Q: What does r²SCAN+rVV10//rev-vdW-DF2 give for the reaction RuO(chd)* → Ru(chd)* + O* on Ru(10-11) (chd: 1,3-cyclohexadiene) (remark: this method puts whole depositions too far uphill)?
A: The energy change of the surface reaction, each species adsorbed on its own is -0.29 eV.

Q: What does HSE06-D3(BJ)//r²SCAN+rVV10 give for the etch step (*Si)SiCl3 + Cl(g) → *Si• + SiCl4(g) (Cl• breaking the last Si-Si back bond; once the site has reacted with 2 Cl2) on silicon (100)-(2×1) with a single chlorine on each dimer atom (A = 1.18 nm² per surface cell) (remark: not checked against measurements; includes the strain of a crowded layer; its electronic state is in doubt; without the halogen atom's spin-orbit coupling)?
A: The energy of the adsorbed products relative to the separated reactants, before desorption is -4.61 eV.